Calculated properties

monoclinic Sr₂BaF₇ (C2/m, monoclinic) / r2SCAN / width of the fully spin-polarized energy window below the VBM 0.15 eV / opposite-spin CBM relative to the overall CBM 5.71 eV
PdP3O9 (Cc) / r2SCAN / width of the fully spin-polarized energy window below the VBM 0.75 eV / opposite-spin CBM relative to the overall CBM 0.42 eV
YRuF6 (R-3) / r2SCAN / width of the fully spin-polarized energy window below the VBM 0.43 eV / opposite-spin CBM relative to the overall CBM 1.40 eV
triclinic NiMg₇Si₄O₁₆ (P1̄, triclinic) / r2SCAN+U / width of the fully spin-polarized energy window below the VBM 0.50 eV / opposite-spin CBM relative to the overall CBM 0.70 eV
hexagonal TiAlLa₃S₇ (P6₃, hexagonal) / r2SCAN / width of the fully spin-polarized energy window below the VBM 1.88 eV / opposite-spin CBM relative to the overall CBM 0.26 eV
triclinic C₂₄H₁₆Cl₂CuN₂O₄ (P1̄, triclinic) / r2SCAN+rVV10 / width of the fully spin-polarized energy window below the VBM 0.49 eV / opposite-spin CBM relative to the overall CBM 0.03 eV
tetragonal MoFr₃F₈ (I4̄2m, tetragonal) / r2SCAN+U / width of the fully spin-polarized energy window below the VBM 1.59 eV / opposite-spin CBM relative to the overall CBM 0.41 eV
tetragonal CrTmO₄ (I4₁22, tetragonal) / r2SCAN+U / width of the fully spin-polarized energy window below the VBM 2.07 eV / opposite-spin CBM relative to the overall CBM 0.66 eV
monoclinic PuCsCl₄ (P2₁/c, monoclinic) / r2SCAN+U / width of the fully spin-polarized energy window below the VBM 1.54 eV / opposite-spin CBM relative to the overall CBM 1.67 eV
trigonal PuCrZnO₆ (P3̄1c, trigonal) / r2SCAN+U / width of the fully spin-polarized energy window below the VBM 0.89 eV / opposite-spin CBM relative to the overall CBM 0.39 eV
KBaGdWO6 (F-43m) / r2SCAN / width of the fully spin-polarized energy window below the VBM 0.01 eV / opposite-spin CBM relative to the overall CBM 0.15 eV
orthorhombic PuZnRbTe₃ (Cmcm, orthorhombic) / r2SCAN+rVV10 / width of the fully spin-polarized energy window below the VBM 0.67 eV / opposite-spin CBM relative to the overall CBM 1.08 eV
rhombohedral Ga₂EuAs₂O₇ (R32, rhombohedral) / r2SCAN / width of the fully spin-polarized energy window below the VBM 3.79 eV / opposite-spin CBM relative to the overall CBM 0.05 eV
monoclinic U₂CeK₃S₆ (C2/m, monoclinic) / r2SCAN+rVV10 / width of the fully spin-polarized energy window below the VBM 2.72 eV / opposite-spin CBM relative to the overall CBM 0.40 eV
monoclinic LuFe₄Cm₃O₁₂ (Pm, monoclinic) / r2SCAN+U / width of the fully spin-polarized energy window below the VBM 0.07 eV / opposite-spin CBM relative to the overall CBM 0.00 eV
Mn3OF8 (Cc) / r2SCAN+U / width of the fully spin-polarized energy window below the VBM 1.03 eV / opposite-spin CBM relative to the overall CBM 1.83 eV
monoclinic PaCs₂I₂Br₄ (C2/m, monoclinic) / r2SCAN+rVV10 / width of the fully spin-polarized energy window below the VBM 1.91 eV / opposite-spin CBM relative to the overall CBM 0.49 eV
orthorhombic ZnCeRbSe₃ (Cmcm, orthorhombic) / r2SCAN+rVV10 / width of the fully spin-polarized energy window below the VBM 1.53 eV / opposite-spin CBM relative to the overall CBM 0.12 eV
monoclinic CeBr₂Cl (P2₁/m, monoclinic) / r2SCAN+U / width of the fully spin-polarized energy window below the VBM 0.69 eV / opposite-spin CBM relative to the overall CBM 0.89 eV
cubic PuCa₃Cs₄Cl₁₂ (Im3̄m, cubic) / r2SCAN+U / width of the fully spin-polarized energy window below the VBM 4.88 eV / opposite-spin CBM relative to the overall CBM 0.08 eV
triclinic MnTl₂KCl₆ (P1̄, triclinic) / r2SCAN+U+rVV10 / width of the fully spin-polarized energy window below the VBM 0.09 eV / opposite-spin CBM relative to the overall CBM 2.43 eV
monoclinic RuPdMnO₆ (C2/c, monoclinic) / r2SCAN+U / width of the fully spin-polarized energy window below the VBM 0.08 eV / opposite-spin CBM relative to the overall CBM 0.87 eV
monoclinic MoLiBr₆ (C2/m, monoclinic) / r2SCAN+U+rVV10 / width of the fully spin-polarized energy window below the VBM 0.10 eV / opposite-spin CBM relative to the overall CBM 1.55 eV
rhombohedral PuLa₃Rb₄Se₈ (R3̄m, rhombohedral) / r2SCAN+rVV10 / width of the fully spin-polarized energy window below the VBM 1.02 eV / opposite-spin CBM relative to the overall CBM 0.68 eV
monoclinic CoSmB₅O₁₀ (P2₁/c, monoclinic) / r2SCAN+U / width of the fully spin-polarized energy window below the VBM 0.21 eV / opposite-spin CBM relative to the overall CBM 1.97 eV
monoclinic VHfO₄ (C2/m, monoclinic) / r2SCAN+U / width of the fully spin-polarized energy window below the VBM 1.92 eV / opposite-spin CBM relative to the overall CBM 0.67 eV
triclinic VZr₉O₂₀ (P1, triclinic) / r2SCAN+U / width of the fully spin-polarized energy window below the VBM 0.86 eV / opposite-spin CBM relative to the overall CBM 0.82 eV
InPuF6 (Fm-3m) / r2SCAN+U / width of the fully spin-polarized energy window below the VBM 4.35 eV / opposite-spin CBM relative to the overall CBM 0.32 eV
triclinic Re₂CuO₈ (P1̄, triclinic) / r2SCAN+U+rVV10 / width of the fully spin-polarized energy window below the VBM 0.30 eV / opposite-spin CBM relative to the overall CBM 1.55 eV
triclinic C₁₂H₂₀N₁₄Ni (P1̄, triclinic) / r2SCAN+rVV10 / width of the fully spin-polarized energy window below the VBM 0.03 eV / opposite-spin CBM relative to the overall CBM 0.02 eV
VO2(M2) (C2/m) / r2SCAN+U / width of the fully spin-polarized energy window below the VBM 0.83 eV / opposite-spin CBM relative to the overall CBM 0.93 eV
trigonal NpNiCeO₆ (P3̄1c, trigonal) / r2SCAN+U / width of the fully spin-polarized energy window below the VBM 0.22 eV / opposite-spin CBM relative to the overall CBM 0.05 eV